| Crystal | Space group | Case | Theory | Remark | Result | lab value |
|---|---|---|---|---|---|---|
| cubic ZnHfF$_6$ | Fm-3m | - | SevenNet-l3i5 (machine-learned potential) | - | shear modulus (Hill average) 29.88 GPa; Young's modulus (Hill average) 80.45 GPa; elastic constant C11 170.8 GPa; elastic constant C12 45.27 GPa; elastic constant C44 17.26 GPa; Poisson's ratio (Hill average) 0.346 | - |
| orthorhombic HfTiNbN$_3$ | Cmcm | - | DFT-PBE | - | density of states within about 0.4 eV of the Fermi level 0.422 states/eV per atom | - |
| LaLuO3 | P3m1 | - | DFT-PBEsol | without LO-TO splitting | highest zone-center phonon frequency 528 cm⁻¹ | - |
| rhombohedral Zn$_5$S$_4$Te | R3m | - | PET-MAD-S 1.6 (machine-learned potential) | - | volume 21 Å³ per atom | - |
| cubic Cs$_2$AuAsI$_6$ | Fm-3m | - | DFT-PBE | - | volume 42 Å³ per atom | - |
| tetragonal barium titanate | P4mm | - | AM05 | - | calculated band gap 1.8 eV | band gap = 3.3 eV (tetragonal) |
| tantalum disulfide (TaS$_2$) | - | 2D slab, +1.5% in-plane biaxial strain | DFT-r2SCAN | - | work function 5.2 eV | - |
| SD-Li$_2$PNO$_2$ | - | biaxially strained by +3% in the (010) plane, cell otherwise fixed | DFT-PBEsol | - | mean distance to the nearest neighbour 1.716 Å; shortest distance from P to its first shell of neighbours 1.565 Å; longest distance from P to its first shell of neighbours 1.652 Å | - |
| galena (lead sulfide) | - | external pressure of 1 GPa | DFT-r2SCAN | - | hole mass (harmonic mean over directions) 0.141 m_e; melting point 1546 K | PbS (Fm-3m) at ambient pressure: melting point = 1400 K (congruent); PbS (halite, Fm-3m) at ambient pressure: hole mass = 0.1 m_e (density-of-states) |
| trigonal Bi$_2$Sb$_4$Te$_9$ | P-3m1 | biaxially strained by -4.5% in the (0001) plane, cell otherwise fixed | PET-MAD-S 1.6+D3(BJ) (machine-learned potential) | - | energy relative to the unstrained cell 37.03 meV/atom; mean in-plane stress, positive in tension -4.380 GPa | - |
| orthorhombic Au$_2$In$_3$Al | Cmmm | - | PET-OMat-S (machine-learned potential) | without LO-TO splitting | highest zone-center phonon frequency 231 cm⁻¹ | - |
| Ge3Si3N8 | Imm2 | +1.5% biaxial strain in the (100) plane | DFT-r2SCAN | - | longest distance from Si to its first shell of neighbours 1.941 Å; strain normal to the (100) plane -0.508 % | - |